DFT results

RbCO₃ (R-3c, rhombohedral) / DFT-r2SCAN (remark: without LO-TO splitting) / highest phonon wavenumber at q = 0 (without LO–TO splitting): 1440 1/cm
ZnRuBa₂N (P4/mmm, tetragonal) / DFT-HSE06 / elastic constant C33: 276.5 GPa / elastic constant C44: 20.97 GPa / Poisson's ratio (Voigt–Reuss–Hill average): 0.289 / longitudinal sound speed in the polycrystalline material: 4.039 km s⁻¹ / S-wave velocity of the polycrystalline material: 2.201 km s⁻¹ / Debye characteristic temperature from elastic data: 249.9 K
InCuSc (P6₃/mmc, hexagonal) / DFT-r2SCAN / mean atomic volume: 18.7 Å3/atom
ScZr3N (Pm-3m) / DFT-r2SCAN / mean atomic volume: 19.0 Å3/atom
AgRhMg₄ (P4/mmm, tetragonal), P = 1.5 GPa / DFT-PBEsol / lowest zone-centre optic mode frequency (negative when imaginary): 68.45 1/cm
GaTi₃B (Cmcm, orthorhombic) / DFT-PBEsol / bulk modulus: 136 GPa
AlGa₆Sb₇ (R3m, rhombohedral) / RS-DDH / computed electronic band gap: 0.53 eV
Co₂NbTaSiGe (I-4, tetragonal) / DFT-PBEsol / computed electronic band gap: 1.11 eV
Pt₃TeS₃Se₂ (P3m1, trigonal) / optB88-vdW / E_f: -0.42 eV/atom
TiAlRu2 (C2/m) / BLYP / average DOS within approximately ±0.4 eV of the Fermi level: 0.603 states/eV per atom
Sr₂CN₂F₂ (P-3m1, trigonal) / DFT-r2SCAN / lowest zone-centre optic mode frequency (negative when imaginary): 69.77 1/cm / one-third of the trace of the high-frequency dielectric tensor: 2.545 / zero-frequency electronic refractive index (directional average): 1.595 / refractive index difference ne − no: 0.180
SnWTa₂S₈ (P3m1, trigonal) / DFT (LDA) / average DOS within approximately ±0.4 eV of the Fermi level: 0.382 states/eV per atom